Simulation summary

MoRuPt4Si6 (Pm), +2.25% shear strain between [010] and [001]
functional: RPBE
density of electronic states g(E) within roughly 0.4 eV on either side of the Fermi level: 0.289 states/eV per atom

intermetallic MnCoNi2 (No. 47)
functional: LDA
density of electronic states g(E) within roughly 0.4 eV on either side of the Fermi level: 1.373 states/eV per atom
largest atomic spin magnetic moment: 2.757 μB

Hf2Zr3Ti2N7 (C2/m), -1% uniaxial strain along [001]
functional: PBEsol
density of electronic states g(E) within roughly 0.4 eV on either side of the Fermi level: 0.365 states/eV per atom
strain energy per atom: 1.655 meV atom⁻¹
applied uniaxial stress (σ > 0 for tension): -4.629 GPa

palladium nickel silicide (Pd3Ni5Si8) (No. 8), +3% uniaxial deformation along [001]
functional: LDA
density of electronic states g(E) within roughly 0.4 eV on either side of the Fermi level: 0.302 states/eV per atom
strain energy per atom: 4.174 meV atom⁻¹
applied uniaxial stress (σ > 0 for tension): 2.758 GPa

lanthanum iron ruthenium silicide (La4FeRu3Si4) (No. 121)
functional: PW91
density of electronic states g(E) within roughly 0.4 eV on either side of the Fermi level: 0.699 states/eV per atom

intermetallic Co6FeNi7 (No. 123)
functional: PBE
density of electronic states g(E) within roughly 0.4 eV on either side of the Fermi level: 1.471 states/eV per atom
electron spin polarization in an energy window around EF: -76.26 %
largest atomic spin magnetic moment: 2.782 μB

molybdenum aluminum carbide (Mo4AlC3) (No. 194), in the unit cell of Nb4AlC3
functional: PBEsol
density of electronic states g(E) within roughly 0.4 eV on either side of the Fermi level: 0.641 states/eV per atom

intermetallic Au2CuSn3 (No. 194)
functional: rev-vdW-DF2
density of electronic states g(E) within roughly 0.4 eV on either side of the Fermi level: 0.344 states/eV per atom

TaNbC2 (P3m1)
functional: PW91
density of electronic states g(E) within roughly 0.4 eV on either side of the Fermi level: 0.338 states/eV per atom

vanadium tin sulfide (VSn3S8) (No. 10), +0.75% uniaxial deformation along [100]
functional: PBE+D3(BJ)
density of electronic states g(E) within roughly 0.4 eV on either side of the Fermi level: 0.327 states/eV per atom
electron spin polarization in an energy window around EF: 48.40 %
largest atomic spin magnetic moment: 0.775 μB
strain energy per atom: 0.436 meV atom⁻¹
applied uniaxial stress (σ > 0 for tension): 0.868 GPa

FeTeS (No. 14), +1% uniaxial deformation along [010]
functional: LDA
remark: doubtful
density of electronic states g(E) within roughly 0.4 eV on either side of the Fermi level: 0.610 states/eV per atom

intermetallic Ti2NbCo8Cu (No. 25), (001) biaxial strain, ε∥ = +2%, ε⊥ = 0
functional: PBEsol
density of electronic states g(E) within roughly 0.4 eV on either side of the Fermi level: 1.427 states/eV per atom
strain energy per atom: 14.63 meV atom⁻¹
average of the two in-plane principal stresses (tension taken as positive): 9.700 GPa

ordered W0.75Mo0.25B2 (No. 156)
functional: r2SCAN
density of electronic states g(E) within roughly 0.4 eV on either side of the Fermi level: 0.264 states/eV per atom

SnGePb14 (Amm2)
functional: r2SCAN
density of electronic states g(E) within roughly 0.4 eV on either side of the Fermi level: 0.283 states/eV per atom

tungsten vanadium oxide (WV3O8) (No. 47), +2.25% [010]/[001] shear strain
functional: PBE
density of electronic states g(E) within roughly 0.4 eV on either side of the Fermi level: 0.511 states/eV per atom
electron spin polarization in an energy window around EF: 72.13 %
largest atomic spin magnetic moment: 1.553 μB
strain energy per atom: 0.817 meV atom⁻¹
stress in shear: 1.118 GPa

cobalt nickel silicide (Co3Ni2Si10) (No. 166), -3% uniaxial deformation along [1-100]
functional: r²SCAN+rVV10
density of electronic states g(E) within roughly 0.4 eV on either side of the Fermi level: 0.209 states/eV per atom